{"compound": "gaseous FeF⁻", "system": "anion of: iron monofluoride", "method": "ωB97M-V//ωB97X-D3(BJ)", "2S+1 (ground state)": 5}
{"compound": "gaseous RhO(OH)", "system": "name: hydroxooxorhodium", "method": "ωB97M-V//ωB97X-D3(BJ)", "2S+1 (ground state)": 3}
{"compound": "gaseous TaEtCl2⁺", "system": "rearranged, cation of: dichloro(ethyl)tantalum", "method": "ωB97M-V//ωB97X-D3(BJ)", "2S+1 (ground state)": 2}
{"compound": "gaseous Ni(CNMe)", "system": "name: (methyl isocyanide)nickel", "method": "ωB97M-V//ωB97X-D3(BJ)", "2S+1 (ground state)": 1}
{"compound": "gaseous IrI4", "system": "name: iridium tetraiodide", "method": "ωB97M-V//ωB97X-D3(BJ)", "2S+1 (ground state)": 2}
{"compound": "gaseous V(NMe2)3⁺", "system": "cation of: tris(dimethylamido)vanadium", "method": "ωB97M-V//ωB97X-D3(BJ)", "2S+1 (ground state)": 2}
{"compound": "gaseous Ru(OMe)", "system": "name: methoxoruthenium", "method": "ωB97M-V//ωB97X-D3(BJ)", "2S+1 (ground state)": 4}
{"compound": "gaseous RuHCl2", "system": "name: dichlorohydridoruthenium", "method": "ωB97M-V//ωB97X-D3(BJ)", "2S+1 (ground state)": 4}
{"compound": "gaseous Ti(C5Me5)(OMe)2⁻", "system": "anion of: dimethoxo(pentamethylcyclopentadienyl)titanium", "method": "ωB97M-V//ωB97X-D3(BJ)", "remark": "a ground state's spin is unsure; more diffuse functions might bind the anion more; the ion is at best metastable", "2S+1 (ground state)": 1}
{"compound": "gaseous PdO⁺", "system": "cation of: palladium monoxide", "method": "ωB97M-V//ωB97X-D3(BJ)", "2S+1 (ground state)": 4}
{"compound": "gaseous Pd(acac)⁺", "system": "cation of: (acetylacetonato)palladium", "method": "ωB97M-V//ωB97X-D3(BJ)", "2S+1 (ground state)": 1}
{"compound": "gaseous Mo(CO)(PMe3)", "system": "name: carbonyl(trimethylphosphine)molybdenum", "method": "ωB97M-V//ωB97X-D3(BJ)", "2S+1 (ground state)": 3}
{"compound": "gaseous TaOCl", "system": "name: chlorooxotantalum", "method": "ωB97M-V//ωB97X-D3(BJ)", "remark": "a ground state's spin is unsure; spin-contaminated; lacks the spin-orbit correction", "2S+1 (ground state)": 1}
{"compound": "gaseous ZrBr3", "method": "ωB97M-V//PBE0-D3(BJ)", "ground-state 2S+1": 2}
{"compound": "gaseous Mo(CO)3", "method": "ωB97M-V//PBE0-D3(BJ)", "ground-state 2S+1": 1}
{"compound": "gaseous TiH2", "system": "name: titanium dihydride", "method": "ωB97M-V//ωB97X-D3(BJ)", "2S+1 (ground state)": 3}
{"compound": "gaseous Mo(NtBu)2Me⁺", "system": "cation of: bis(tert-butylimido)(methyl)molybdenum", "method": "ωB97M-V//ωB97X-D3(BJ)", "2S+1 (ground state)": 1}
{"compound": "gaseous TaH4⁻", "system": "anion of: tantalum tetrahydride", "method": "ωB97M-V//ωB97X-D3(BJ)", "2S+1 (ground state)": 3}
{"compound": "gaseous Mo(CO)(PH3)", "system": "name: carbonyl(phosphine)molybdenum", "method": "ωB97M-V//ωB97X-D3(BJ)", "remark": "a ground state's spin is unsure; the neutral has a lower form", "2S+1 (ground state)": 3}
{"compound": "gaseous NiFCl⁻", "system": "anion of: chlorofluoronickel", "method": "ωB97M-V//ωB97X-D3(BJ)", "2S+1 (ground state)": 2}
{"compound": "gaseous Ga(OH2)⁻", "system": "in loosely held pieces, anion of: aquagallium", "method": "ωB97M-V//ωB97X-D3(BJ)", "2S+1 (ground state)": 3}
{"compound": "gaseous Hf(NCO)⁻", "system": "anion of: (isocyanato)hafnium", "method": "ωB97M-V//ωB97X-D3(BJ)", "2S+1 (ground state)": 3}
{"compound": "gaseous Ru(acac)2(cod)", "system": "acac: acetylacetonato, cod: 1,5-cyclooctadiene", "method": "ωB97M-V//PBE0-D3(BJ)", "ground-state 2S+1": 1}
{"compound": "gaseous Se2⁺", "system": "cation of: diselenium", "method": "ωB97M-V//ωB97X-D3(BJ)", "2S+1 (ground state)": 2}
{"compound": "gaseous VI4⁻", "system": "anion of: vanadium tetraiodide", "method": "ωB97M-V//ωB97X-D3(BJ)", "2S+1 (ground state)": 3}
{"compound": "gaseous Ni(acac)⁺", "system": "cation of: (acetylacetonato)nickel", "method": "ωB97M-V//ωB97X-D3(BJ)", "2S+1 (ground state)": 3}
{"compound": "gaseous Au(CO)⁻", "system": "anion of: carbonylgold", "method": "ωB97M-V//ωB97X-D3(BJ)", "2S+1 (ground state)": 1}
{"compound": "gaseous MoCl2(NCMe)", "system": "name: (acetonitrile)dichloromolybdenum", "method": "ωB97M-V//ωB97X-D3(BJ)", "2S+1 (ground state)": 3}
{"compound": "gaseous FeBr2(CO)⁻", "system": "anion of: dibromo(carbonyl)iron", "method": "ωB97M-V//ωB97X-D3(BJ)", "2S+1 (ground state)": 4}
{"compound": "gaseous OsBr", "system": "name: osmium monobromide", "method": "ωB97M-V//ωB97X-D3(BJ)", "2S+1 (ground state)": 4}
{"compound": "gaseous TiCp⁻", "system": "anion of: (cyclopentadienyl)titanium", "method": "ωB97M-V//ωB97X-D3(BJ)", "remark": "a ground state's spin is unsure", "2S+1 (ground state)": 3}
{"compound": "gaseous RhH(PF3)2⁺", "system": "cation of: hydridobis(trifluorophosphine)rhodium", "method": "ωB97M-V//ωB97X-D3(BJ)", "2S+1 (ground state)": 2}